Computed values

| formula | space group | system | method | result |
|---|---|---|---|---|
| chalcopyrite AgInS$_{2}$ | I$\bar{4}$2d | vanadium atom occupying a silver lattice site, doped with 10% vanadium | PBEsol+DMFT | largest lasting moment of a d shell in the paramagnet 3.730 μB; largest instantaneous moment of a d shell 3.811 μB |
| BaIrAs$_{2}$ | Cmcm | - | DFT (PBEsol) | volume 22.2 Å³ per atom |
| TaSeTe | P3m1 | atomically thin sheet, 4 monolayers | r²SCAN+D3(BJ) | mean distance to the nearest neighbour 2.659 Å; height between the outermost atoms 23.32 Å; mean spacing of the layers 6.629 Å |
| SrNi2Ge | P63/mmc | neutral Ni vacancy, 32-atom cell | r²SCAN+rVV10 | density of states within about 0.4 eV of the Fermi level 0.567 states/eV per atom |
| Cu$_{2}$CdO$_{4}$ | I4$_{1}$/a | - | HSE06 hybrid DFT | calculated widest gap near the Fermi level 1.805 eV; calculated gap between filled and empty levels 1.805 eV |
| YAg$_{5}$ | F$\bar{4}$3m | neutral silver-on-yttrium antisite defect (AgY), 24-atom host supercell | r2SCAN meta-GGA | density of states within about 0.4 eV of the Fermi level 0.423 states/eV per atom |
| BaMoFeP2 | I-4m2 | (100) surface, 7.7 Å film | SevenNet-l3i5 (machine-learned potential) | surface energy 0.91 J/m² |
| Hf$_{5}$Si$_{4}$ | P4$_{1}$2$_{1}$2 | zirconium atom occupying a hafnium lattice site (ZrHf) (6-fold site), site fraction 1/20 | r2SCAN meta-GGA | lattice constant a 7.044 Å; lattice constant c 12.85 Å; mean distance from the doped site to its 6 nearest neighbours 2.680 Å; change in volume per atom 0.260 % |